According to PBEsol, Mg2ZnCo2O5 in Imm2 has a formation energy of -1.55 eV per atom. At the r2SCAN+rVV10 level, TiSnS4 in #164 ((0001) in-plane biaxial strain of +0.75%) shows a theoretical smallest direct gap of 0.785 eV. According to HSEsol, hcp hafnium ((10-10) in-plane biaxial strain of -0.5%) has a density of states within about 0.2 eV of the Fermi level of 0.493 states/eV per atom, a mean Fermi velocity of 5.553 10⁵ m/s, an energy relative to the unstrained cell of 0.604 meV/atom and a mean in-plane stress, positive in tension of -0.982 GPa. According to r2SCAN-L, Zr2GaSb3 in #115 has a formation energy of -0.61 eV per atom. At the HSE06 level, TaMoN2 in #51 (remark: doubtful: it includes the strain energy of another functional's geometry) shows a formation energy of -0.71 eV per atom. At the optPBE-vdW level, CaMgIn2 in #225 shows a shear modulus (Hill average) of 17.73 GPa, a Young's modulus (Hill average) of 45.73 GPa, an elastic constant C11 of 57.28 GPa, an elastic constant C12 of 25.68 GPa, an elastic constant C44 of 19.15 GPa and a Poisson's ratio (Hill average) of 0.289. According to SCAN, SbRh3 in #221 ((001) in-plane biaxial strain of -1.2%) has a volume of 14.8 Å³ per atom. At the HISS level, PrGaSe2 in #6 shows a largest spin moment on one atom of 1.995 μB. At the PET-OMAD-S (machine-learned potential) level, LaPt2Si in #166 shows a volume of 20.0 Å³ per atom. At the r²SCAN level, TeSe3O in #1 shows a lowest optical phonon at the zone centre (negative if imaginary) of 35.55 cm⁻¹. According to HSE12, CdGaAlSSe3 in #1 ((001) biaxial strain, ε∥ = +2%, ε⊥ = 0) has a theoretical smallest direct gap of 3.124 eV, an energy relative to the unstrained cell of 4.921 meV/atom and a mean in-plane stress, positive in tension of 1.495 GPa. At the SOGGA level, SnSi6C in #6 ((100) in-plane biaxial strain of -1.5%) shows a volume of 17.7 Å³ per atom. According to r²SCAN, ordered AlP0.75Sb0.25 in #38 (-1% [100] uniaxial strain) has a theoretical smallest direct gap of 0.720 eV. According to PBEsol, ordered Sc0.5Al0.5N in #123 ((001) in-plane biaxial strain of +3.6%) has a theoretical band gap of 0.59 eV. At the rev-vdW-DF2 level, SrPt3In2 in #191 shows a theoretical band gap of 0.00 eV. According to PBEsol, Ga3PSb2 in #119 (pressure: 0.5 GPa) has a lowest optical phonon at the zone centre (negative if imaginary) of 46.81 cm⁻¹, a mean lattice thermal conductivity at 300 K of 16.49 W/(m K), a lattice thermal conductivity across the c axis at 300 K of 17.85 W/(m K) and a mean lattice thermal conductivity at 300 K with a single isotope of each element of 16.84 W/(m K). According to HSE06, AlNi3Pt4 in I4/mmm (remark: doubtful: the cell and its end members may not have kept one structure) has an energy of mixing from NiPt and AlPt in the P4/mmm structure of -78.30 meV/atom. At the HSE06 level, Sr3SSe2 in #164 (+0.5% [1-100] uniaxial strain) shows a lowest optical phonon at the zone centre (negative if imaginary) of 77.46 cm⁻¹. At the r2SCAN+rVV10 level, ZnGeTe2 in #160 shows a volume of 28.7 Å³ per atom. According to r²SCAN, Ti2SiGe3 in Amm2 has a density of states within about 0.2 eV of the Fermi level of 0.799 states/eV per atom, a Drude plasma energy (mean over directions) of 5.704 eV and a resistivity times mean free path, ρλ (mean over directions) of 8.208 10⁻¹⁶ Ω m². At the r2SCAN+D3(BJ) level, In2Al2PBi3 in R3m shows a density of states within about 0.2 eV of the Fermi level of 0.082 states/eV per atom. At the rVV10 level, TiAs2S6 in #146 ((0001) in-plane biaxial strain of +1.5%) shows a volume of 25.1 Å³ per atom. According to PET-MAD-S 1.6 (machine-learned potential), MoSi2-type Ti2Pd in I4/mmm (+1.5% biaxial strain in the (110) plane) has an energy relative to the unstrained cell of 4.581 meV/atom and a mean in-plane stress, positive in tension of 2.966 GPa. At the SCAN level, MgSc2Hf in P4/mmm shows a volume of 23.0 Å³ per atom.